Simulation summary

According to PBEsol, Bi substituting for Ag in AgAlS2 (space group P3m1) (1 in 9) (remark: doubtful: the moment doesn't fit the electron count, so bands are partly filled on this k-mesh) has a theoretical largest energy gap near the Fermi level of 0.672 eV and a theoretical occupied-unoccupied gap of 0.000 eV. Experiment gives undoped AgAlS2 (chalcopyrite, I-42d) a band gap of 3.13 eV.

According to PET-OMat-S (machine-learned potential), the (100) surface of TiCoGe (space group Pnma) (12.3 Å film) has a surface energy γ of 1.99 J/m².

According to r²SCAN+SOC, BaMg₂Ga₆ (100) (space group Immm) (thickness t = 8.6 Å) (remark: doubtful) has a D(E) averaged from about 0.2 eV below to about 0.2 eV above E_F of 0.321 states/eV per atom.

At the PBEsol level, Rh₂Co₄Pt (11-20) (space group R3m) (thickness t = 6.5 Å) shows a net spin moment of 1.26 Bohr magnetons per atom.

According to r²SCAN, CaPtSiGe₂ (100) (space group I4mm) (thickness t = 13.1 Å) has a theoretical energy band gap of 0.00 eV.

According to r²SCAN, Ta₅Nb₃N₈ (space group Amm2) has a formation energy of -1.27 eV/atom.

According to LDA, neutral Co_Ti (next to 4 Co, 1 Rh and 9 Ti) in Ti₄RhCo (space group P4/mmm) (24 atoms per supercell) has a D(E) averaged from about 0.4 eV below to about 0.4 eV above E_F of 1.027 states/eV per atom and a maximum site-projected spin moment of 0.000 μB.

According to r²SCAN+D3(BJ), SiTe₂ (silicon ditelluride) (space group C2/c) has a cell parameter a of 11.52 angstrom, a unit-cell edge length b of 6.778 angstrom and a unit cell dimension c of 6.437 angstrom.

According to LDA, Ba₂InGa₃O₈ (space group R-3m) has a theoretical energy band gap of 1.24 eV.

According to r²SCAN+D3(BJ)-ATM, As_Se (next to 1 Cd and 3 Hg) in Cd₂HgSSe₂ (space group P3m1) (site fraction 1/8) (remark: doubtful: the moment doesn't fit the electron count, so bands are partly filled on this k-mesh) has a total spin moment m_s of the cell of 0.555 μB and a maximum site-projected spin moment of 0.135 μB.

According to r²SCAN, Co₃Pt (100) (space group I4/mmm) (thickness t = 3.6 Å) has a workfunction of 4.71 eV.

According to PBEsol+D3, Ca₃SiO₄Br₂ (010) (space group P-1) (thickness t = 14.6 Å) has an ionization energy of 5.79 eV.

According to HSE06, Y_Sn in L12 Ni₃Sn (site fraction 1/8) has a substitution energy E_sub of -0.12 eV.

According to PBEsol, the (010) surface of Ti2VN3 (space group P21/m) (4.4 Å film) has a D(E) averaged from about 0.2 eV below to about 0.2 eV above E_F of 0.660 states/eV per atom.

According to PBEsol, WIr₂Co (space group Ama2) has an atomic volume of 13.4 Å³ per atom.

At the HSE06 level, FeCo₄Al₃ (space group P4/mmm) shows a theoretical energy band gap of 0.00 eV.

According to MACE-MPA-0+D3(BJ) (machine-learned potential), neutral Vac_O (site 1 of 3) in BiGaO₃ (space group Pmc2₁) (30-atom host supercell, chemical potentials taken from the elemental phases) has a defect formation energy of 4.05 eV.

According to MACE-MPA-0 (machine-learned potential), PuIr₂Si₂ (100) (space group P4/nmm) (thickness t = 6.1 Å) (remark: not the ground state) has a surface energy γ of 1.63 J/m².

At the r²SCAN level, YO₂ (space group C2/m) shows a theoretical energy band gap of 4.37 eV.

At the rVV10 level, a sheet of ZrOTe (space group P4/nmm) (1 layer thick) shows an E_vac − E_CBM of 4.62 eV.

According to HSE06, Cu₂Sb₃ (10-11) (space group R-3c) (thickness t = 11.2 Å) has a workfunction of 4.46 eV.

At the HISS level, Sc2Mn3Zn3Cd (space group Cm) shows a D(E) averaged from about 0.4 eV below to about 0.4 eV above E_F of 0.382 states/eV per atom.

According to WC, a neutral H interstitial in BaCa4Zn (space group P4/mmm) (24-atom cell) has a D(E) averaged from about 0.4 eV below to about 0.4 eV above E_F of 1.132 states/eV per atom.

At the HSE06 level, a neutral vanadium antisite on the Sc site in ScVO₄ (scandium vanadate) (space group P2/c) (48 atoms per supercell) shows a mean outward relaxation of the nearest neighbours around the defect of 0.007 angstrom and a maximum change in position of a host atom of 0.374 angstrom.